Calculated properties

- CsTmS₂ (space group R3̄m), substitutional magnesium on the thulium site (Mg_Tm): r²SCAN+rVV10 with HSE06 band edges spectral width of the emission at T = 300 K (e⁻ capture, initial q = 0) 0.49 eV
- weberite-type Ca₂Sb₂O₇, hydrogen interstitial (Hᵢ), under the most favorable growth conditions for the defect: r²SCAN with HSE06 band edges (remark: further charges may be stable) formation energy with the Fermi level at midgap -0.12 eV
- Bi₂Ru₂O₇ pyrochlore(1 1 1) surface, top layer 3 O, then BiRu₃: r2SCAN meta-GGA work function φ 3.64 eV
- SrCr2As2 (space group I4/mmm), (103) surface, ending in Cr over As: r2SCAN meta-GGA work function φ 3.78 eV
- zircon-type LuVO₄ (space group I4₁/amd), oxygen self-interstitial (Oᵢ): r²SCAN with HSE06 band edges unpaired-spin count for q = +2 0.00, unpaired-spin count for q = +1 1, unpaired-spin count for q = 0 0.00, unpaired-spin count for q = -2 0.00
- alpha-quartz SiO₂, nitrogen–boron defect pair (N_O–B_Si): PBE0 E(1+/0) - E_VBM 2.83 eV, E(0/1-) - E_VBM 3.79 eV, E(1-/2-) - E_VBM 6.14 eV
- Th₂S₅ (space group Pbcn), substitutional chlorine on the sulfur site (Cl_S), 4c position, (x, y, z) = (0, 0.75, 0.25), growth chemical potentials minimizing the defect's E_form: r²SCAN with HSE06 band edges (remark: further charges may be stable) formation energy with the Fermi level at midgap 0.79 eV
- K₈Na₃Tl₁₃(0001) surface (space group R3̄m), top layer 3 Tl, then K and, on the other side, top layer 3 Na, then 3 Tl: r2SCAN meta-GGA γ_avg 0.35 J/m², average tensile surface stress (τ11 + τ22)/2 0.3 N/m
- ordered CdTe₀.₈S₀.₂(112̄0) surface (space group R3m), top layer Cd₅Te₄S, then Cd₅Te₄S: r²SCAN+rVV10 isotropic surface stress f (tensile positive) 0.4 N/m
- CdGe₀.₅Sn₀.₅As₂ (space group I4̄2d), statistically disordered mixed crystal: r²SCAN+rVV10 average Sn–As bond length 2.60 Å, average Ge–As bond length 2.45 Å
- BaY4Si5O17 (space group P21/m), Mg on Y's site, site 4f at 0.35 0.66 0.02, in the growth that favours it most: r²SCAN with HSE06 band edges formation energy with the Fermi level at midgap 0.03 eV
- Mg₂InSbN₄ (space group Pmn2₁), magnesium antisite on the indium site (Mg_In), at the chemical potentials of the host's decomposition phases: r²SCAN with HSE06 band edges formation energy (charge +2, Fermi level at VBM) 1.35 eV, formation energy (charge 0, Fermi level at VBM) 1.52 eV, formation energy (charge -1, Fermi level at VBM) 2.08 eV
- PtS (space group P4₂/mmc), substitutional praseodymium on the platinum site (Pr_Pt), under the most favorable growth conditions for the defect: r²SCAN with HSE06 band edges (remark: further charges may be stable) formation energy (charge +1, Fermi level at VBM) 0.67 eV, formation energy (charge 0, Fermi level at VBM) 2.30 eV
- monoclinic Ga₂O₃, indium–indium defect pair (In_Ga–In_Ga): HSE06 hybrid DFT (remark: shallow levels aren't counted) only thermodynamically stable charge state 0 e
- PaSbS₄ (space group C2/m): r²SCAN+rVV10 exfoliation energy 15.3 meV/Å², E_exfoliation 70 meV/atom, exfoliation energy from a more stable stacking 15.8 meV/Å²
- Sr₃MoN₄ (space group C2/c), neutral vacant nitrogen site (Va_N), Wyckoff position 8f (0.05, 0.22, 0.38), in the N-rich limit: r2SCAN meta-GGA formation energy before relaxation 3.26 eV, Δμ_tot 1 Bohr magnetons
- VCoGe(0 0 1) surface (space group Pnma), top layer Co, then Co and, on the other side, top layer Ge, then V: r2SCAN meta-GGA γ_avg 2.26 J/m², average tensile surface stress (τ11 + τ22)/2 1.3 N/m
- half-Heusler TiCoSb (space group F4̄3m), substitutional carbon on the antimony site (C_Sb): r²SCAN with HSE06 band edges unpaired-spin count for q = +3 0.00, unpaired-spin count for q = +1 0.00, unpaired-spin count for q = 0 1, unpaired-spin count for q = -1 0.00
- CaLa₂MoO₆(1 0 1̄) surface (space group P2₁/c), top layer O, then O and O: r²SCAN+U isotropic surface stress f (tensile positive) 0.7 N/m
- Ho₂Sn₂O₇ pyrochlore(3 3 1) surface, top layer O, then O and Ho₃SnO₄ and, on the other side, top layer 2 O, then O: r2SCAN meta-GGA γ_avg 1.62 J/m², average tensile surface stress (τ11 + τ22)/2 2.0 N/m
- α-Al2O3 (space group R-3c), N on O's site next to interstitial H: PBE0 metastable E(3+/2+) - E_VBM 1.01 eV
- Ba(N₃)₂ (space group P2₁/m), vacant barium site (Va_Ba): r²SCAN with HSE06 band edges (remark: further charges may be stable) E(0/1-) - E_VBM 0.08 eV, E_CBM - E(0/1-) 5.01 eV, E(1-/2-) - E_VBM 0.83 eV, E_CBM - E(1-/2-) 4.26 eV
- ordered Hf₀.₅Zr₀.₅O₂ (space group Pc), yttrium–scandium defect pair (Y_Hf–Sc_Hf), chemically ordered alloy: HSE06 hybrid DFT (remark: the host may rearrange around Sc_Hf–Y_Hf(+2); shallow levels aren't counted) highest stable charge state 2 e
- BiS₂ (space group C2/m), substitutional fluorine on the sulfur site (F_S), 4i site at (0.16, 0, 0.84): r²SCAN+rVV10 with HSE06 band edges E(1+/1-) - E_VBM 1.46 eV, E_CBM - E(1+/1-) 0.23 eV